Computed values

methyl-functionalized amorphous SiO₂ (model of SiOCH) with 2.8 Si-CH₃/nm² and 1.4 OH/nm², reaction CF3C2H4SH → C3H4F3S* + H* (by S-H scission, opening one of the surface's Si-O bonds), slab cell with a surface area of 1.45 nm² / rev-vdW-DF2//r2SCAN+rVV10 (remark: not checked against measurements; one patch of a glass that a learned potential made; the slab may have a lower form) / E(adsorbed products) − E(separated reactants): 0.39 eV
ordered Hf₀.₅Zr₀.₅O₂ (Cmmm), zinc-for-zirconium substitution / G₀W₀@r2SCAN + r2SCAN relaxation energies (remark: the host's gap may be too narrow; the carriers probably lie mostly on the host's atoms; a doubtful quasiparticle; not converged with the cell's size; not checked against measurements) / (3+/2+) defect level above the top of the valence band: 0.20 eV
CH₃O* → CH₃* + O* on the Si-terminated CoSi₂(111) surface / harmonic transition-state theory on r2SCAN+rVV10//rev-vdW-DF2 (remark: the same calculation in rev-vdW-DF2 missed its lab check on barriers) / log10(kf/s⁻¹) at 200 °C: -7.6 / log10(kf/s⁻¹) at 300 °C: -4.1 / log10(kf/s⁻¹) at 400 °C: -1.6 / log10 of the site-normalized backward rate constant in s⁻¹ at unit coverages, 300 °C: -7.7
gas-phase reaction InMe2(NH2) → InMe(NH2) + Me / ωB97M(2)//PBE0-D3(BJ) (remark: not checked against measurements) / bond dissociation enthalpy at 298 K: 272.6 kJ mol⁻¹
atomic I adsorbed on Cu(111) / detailed balance with unit sticking on rev-vdW-DF2 (remark: this method missed its lab check on binding energies) / base-10 logarithm of the desorption rate constant in s⁻¹ at 200 °C: -16.1 / base-10 logarithm of the desorption rate constant in s⁻¹ at 300 °C: -10.8 / base-10 logarithm of the desorption rate constant in s⁻¹ at 400 °C: -7.2
Hf(OMe)4 adsorbed on Co(0001), with a full layer of H in fcc hollows, molecular adsorption, coverage 1.19 nm⁻² / r2SCAN+rVV10 / net Bader charge of the adsorbate: -0.02 e / adsorption-induced work function change: -0.79 eV / absolute value of the Hirshfeld magnetic moment on the adsorbate: 0.00 μB
amorphous In-Ga-Zn-O (In:Ga:Zn = 1:3:6), O atom (bonded to 1 Ga and 3 Zn at 1.87 to 2.13 Å), melt-quench model no. 4, without defects / r²SCAN (remark: such values missed their lab check; a learned potential made the glass) / ¹⁷O QCC (C_Q): 0.78 MHz / quadrupolar asymmetry: 0.76
4H-carborundum (P6₃mc), pair made of a silicon vacancy defect and a phosphorus-for-silicon substitution, in the lowest-lying minimum on its diffusion path / GGA-PBEsol (remark: a rival form or path lies close; not checked against measurements) / minimum eigenvalue of the elastic dipole tensor P(q = +1), electron chemical potential at the VBM (positive for a defect that expands the host): -31.9 eV / intermediate principal value of the elastic dipole tensor (positive = expansive) for charge state +1, Fermi level at the VBM: -5.7 eV / maximum eigenvalue of the elastic dipole tensor Pij for q = +1 and EF = E_VBM (positive = expansive): -3.4 eV
the gas-phase dissociation SiMe(SH) → Si(SH) + CH3 / ωB97M-V//ωB97X-D3(BJ) (remark: not checked against measurements) / dissociation energy at 0 K: 3.15 eV
RuAl (ruthenium monoaluminide) (Pm-3m), Arᵢ diffusion / RPBE + harmonic transition-state theory on rescaled r2SCAN geometries and vibrations (remark: not checked against measurements; the small cell strains the interstitial, raising its energy; the small cell strains the saddle, raising its energy; the barrier differs much at the rougher settings that chose the path; rough, as the barrier is comparable to kT; most of the impurity would be trapped at vacancies, so a measured diffusivity would be lower) / log10 of the diffusion coefficient in m²/s at 100 °C: -9.6 / log10 of the diffusion coefficient in m²/s at 400 °C: -8.4 / log10 of the diffusion coefficient in m²/s at 800 °C: -7.9 / apparent activation energy of the diffusion coefficient at 400 °C: 0.19 eV / log₁₀ of the diffusivity prefactor in m²/s at 400 °C: -7.0
the gas-phase reaction Rh(C5Me5)(cod) → Rh(cod) + C5Me5, cod: 1,5-cyclooctadiene / a collision-limit estimate on ωB97M-V//PBE0-D3(BJ) (remark: not checked against measurements) / log10 of an upper bound on the high-pressure rate constant in s⁻¹ at 200 °C: -20.8 / log10 of an upper bound on the high-pressure rate constant in s⁻¹ at 300 °C: -13.4 / log10 of an upper bound on the high-pressure rate constant in s⁻¹ at 400 °C: -8.2
Ta₂La₃N₆ (I4/mmm), r2SCAN lattice parameters and atomic positions / r2SCAN + Boltzmann transport with a constant mean free path (remark: not checked against measurements) / Δρ⊥/ρ0 (orbital, averaged over three axes, Bλ = 100 T·nm): 1.3 % / Δρ⊥/ρ0 (orbital, averaged over three axes, Bλ = 1000 T·nm): 46 % / ordinary (orbital) longitudinal magnetoresistance averaged over three axes at a field–mean-free-path product of 100 T nm: 0.33 % / ordinary (orbital) longitudinal magnetoresistance averaged over three axes at a field–mean-free-path product of 1000 T nm: 5.2 %
a-InGaZnO₄ obtained at a quenching rate of 3 K ps⁻¹, Zn atom (with a share of the trapped electrons; neighbours O at 1.98, 2.01 and 2.08 Å; nearest metal Ga at 2.50 Å; 1.42 Å from the defect) at an O vacancy holding one H (charge -1; as H on metal; the missing O was bonded to 2 Ga and 1 Zn; nearest metals Zn at 1.4 Å, Ga at 1.4 Å, Ga at 2.0 Å, Zn at 3.4 Å and Zn at 3.7 Å) / r²SCAN (remark: not checked against measurements; a learned potential made the glass; it may ionize in a larger cell; metals trap two of the electrons, and in HSE06 such forms are almost never as stable as charge +1; without the cell's charged background, about 0.2 eV higher per unit of positive charge; with the core hole its sign may differ) / initial-state Zn 1s binding energy relative to the average for zinc in the defect-free film: 0.23 eV / defect-induced initial-state shift in the Zn 1s binding energy of the same atom: 0.65 eV
gas-phase reaction WF5(OSiMe3) → WF5 + OSiMe3 / PBE0-D3(BJ) (remark: not checked against measurements) / bond dissociation enthalpy at 298 K: 443.5 kJ mol⁻¹ / reaction entropy change at 298 K, 1 bar: 191 J/(mol K)
the reaction CHCHCHCCH* → CHCHCHC* + CH* on Co/Si-terminated CoSi(100) / harmonic transition-state theory on RPBE//rev-vdW-DF2 / log10(kf/s⁻¹) at 200 °C: 1.3 / log10(kf/s⁻¹) at 300 °C: 3.4 / log10(kf/s⁻¹) at 400 °C: 5.0 / log10 of the site-normalized backward rate constant in s⁻¹ at unit coverages, 300 °C: 3.0
monoclinic zirconium(IV) oxide, interstitial ruthenium / r²SCAN (remark: the spin is unsure; a lower state may be missing) / no. of unpaired electrons for defect charge +4: 2 / no. of unpaired electrons for defect charge +3: 1 / no. of unpaired electrons for defect charge +2: 0.0 / no. of unpaired electrons for defect charge +1: 1 / no. of unpaired electrons for defect charge 0: 0.0 / no. of unpaired electrons for defect charge -2: 0.0